First-principles data

Crystal & Symmetry & System & Method & Remark & Result \\
\hline
hcp Ag & - & under +2.25% shear between [0001] and [11$\bar{2}$0] & PBEsol & without LO-TO splitting & highest zone-center phonon frequency 173 cm-1 \\
NbIrLi & P-62m & - & PBEsol & doubtful & density of states within about 0.2 eV of the Fermi level 0.771 states/eV per atom \\
orthorhombic HfGe$_{2}$ & Cmcm, orthorhombic & uniaxial [001] strain of +1% & MACE-MPA-0 (machine-learned potential) & - & lowest optical phonon at the zone centre (negative if imaginary) 77.81 cm⁻¹ \\
monoclinic TiSe$_{3}$ & P2$_{1}$/m, monoclinic & under +3.6% shear between [010] and [100] & HSE06+D3(BJ) & - & calculated band gap 0.41 eV \\